Computed values

- pair of bare Ru(0001) and, as its reference, amorphous HfO<sub>2</sub> with 6.7 OH/nm², initial uptake of HfCl4 after the inhibitor trimethylamine (100 Pa; a full layer wherever it stays), precursor partial pressure 10 Pa: transition-state theory on optB88-vdW//r²SCAN+rVV10 (no better than guessing on published processes) (remark: r2SCAN+rVV10 missed its lab check on sticking probabilities; first steps on ideal surfaces, not a film's selectivity; one patch of a glass that a learned potential made; the limits are for a further step that takes 1 s or no time; this approach missed its lab check on selectivity; uptake on HfO2 may be too high; uptake on Ru(0001) is rough) lower limit of log10 of the uptake rate on Ru(0001) over that on HfO2 (350 °C) -4.0, upper limit of log10 of the uptake rate on Ru(0001) over that on HfO2 (350 °C) -2.1